Simulation summary

crystal; space group; system; functional; result; experiment
fcc elemental tin; -; (111) slab, film 10.9 angstroms in thickness; DFT-LDA; calculated band gap 0.00 eV; bulk Sn (α (gray tin)): band gap 0.0 eV
cubic sodium lithium oxide Na₅Li₃O₄; P-43m; -; DFT (PBE); "density 2.217 g/cm³; mean distance to the nearest neighbour 2.278 Å; lattice constant a 5.309 Å; mean distance from Li to its 4 nearest neighbours 2.278 Å; mean distance from Na to its 4 nearest neighbours 2.312 Å"; -
rhombohedral magnesium zinc oxide Mg₂Zn₃O₅; R3m; neutral native Mg interstitial, cell size N_atoms = 30; DFT (PBE); largest shift of a host atom 0.821 Å; -
rhombohedral In₃Al₂P₃As₂; R3m; (11-20) slab, film 6.2 angstroms in thickness; PET-OMat-S (machine-learned potential); surface energy 0.61 J/m²; -